Calculations on the band of the bend of SiH bonded to Ge and two Si (4 modes per cell) at the reacting site before the step H* + H* → H2(g) (at two bonded surface atoms (Si-H and Ge-H)) on H-covered Si(110) (1.3 nm² cell) with rev-vdW-DF2 yield an intensity-weighted ⟨ν̃_harm⟩ of 605 cm^-1.
Calculations on [Cu(C2H3N3)(H2O)5]²⁺(aq) (octahedral, doublet, ligand bound by 1 ring N, protonated at ring N; ligand, in any protonation state: 1,2,3-triazole) with ωB97M-V/SMD//B3LYP-D4 with no outer waters yield a Cu–ligand Wiberg bond order (ring N donor) of 0.26, a minimum Cu–water Wiberg bond order of 0.07 and a max. WBI(Cu–OH2) of 0.18.